* PdSm2O4 (space group P2_1/c): r2SCAN meta-GGA modulus of rigidity (G) 42 GPa, E 117 GPa